Simulation summary

At the GGA-PBEsol level, CuZr$_4$P [No. 124] (geometry optimized at the r²SCAN level) shows a Fermi velocity averaged over the Fermi surface of 2.89 ×10⁵ m/s.

At the r²SCAN level, Nb$_4$N$_5$ [No. 87] (geometry optimized at the r²SCAN level) shows a Fermi velocity averaged over the Fermi surface of 7.89 ×10⁵ m/s.

According to r²SCAN, SnLa [No. 63] (r²SCAN meta-GGA geometry, axes labelled b, a, c from longest to shortest) has a Fermi velocity averaged over the Fermi surface of 3.98 ×10⁵ m/s.

At the LAK level, BaPtGe3 [I4mm] (r2SCAN structure) shows a Fermi velocity averaged over the Fermi surface of 8.17 ×10⁵ m/s.

At the GGA-PBEsol level, SnP$_3$ (tin triphosphide) [No. 166] (geometry optimized at the r²SCAN level) shows a Fermi velocity averaged over the Fermi surface of 7.14 ×10⁵ m/s.

At the GGA-PBEsol level, NiNb$_4$Si [No. 124] (geometry optimized at the r²SCAN level) shows a Fermi velocity averaged over the Fermi surface of 2.35 ×10⁵ m/s.

According to HSE, RhLa$_2$Si$_3$ [No. 191] (geometry optimized at the r²SCAN level) has a Fermi velocity averaged over the Fermi surface of 5.21 ×10⁵ m/s.

At the LAK level, Be4B [P4/nmm] (r2SCAN structure) shows a Fermi velocity averaged over the Fermi surface of 12.6 ×10⁵ m/s.

At the r²SCAN level, PbCdLi$_2$ [No. 216] (geometry optimized at the r²SCAN level) (remark: the lattice has imaginary phonons at 295 K in one or more functionals) shows a Fermi velocity averaged over the Fermi surface of 8.37 ×10⁵ m/s.

At the GGA-PBEsol level, half-Heusler MgAuSn [F-43m] (r2SCAN structure) shows a Fermi velocity averaged over the Fermi surface of 10.7 ×10⁵ m/s.

At the r2SCAN + SOC level, YMgAl [P-62m] (r2SCAN structure) shows a Fermi velocity averaged over the Fermi surface of 4.47 ×10⁵ m/s.

According to GGA-PBEsol, Ga$_5$CoY [No. 123] (geometry optimized at the r²SCAN level) has a Fermi velocity averaged over the Fermi surface of 7.48 ×10⁵ m/s.

At the r2SCAN + SOC level, LuAu3Al7 [R-3c] (r2SCAN structure) shows a Fermi velocity averaged over the Fermi surface of 7.02 ×10⁵ m/s.

At the LAK level, ZrOs2 [P63/mmc] (r2SCAN structure) shows a Fermi velocity averaged over the Fermi surface of 2.95 ×10⁵ m/s.

According to GGA-PBEsol, Ni$_4$LaB [No. 191] (geometry optimized at the r²SCAN level) has a Fermi velocity averaged over the Fermi surface of 3.69 ×10⁵ m/s.

According to r²SCAN, SnIrLu [No. 189] (geometry optimized at the r²SCAN level) has a Fermi velocity averaged over the Fermi surface of 4.99 ×10⁵ m/s.